Calculated properties

According to hybrid DFT (HSE06), Cs5P5Se12 (P-4) has a formation energy of -0.70 eV per atom.
In the lab, UN (Fm-3m) shows a formation enthalpy of -72.4 kcal/mol (298 K, recommended value, calorimetry). At the r2SCAN+D3 level, rock salt UN shows a formation energy of -1.52 eV per atom.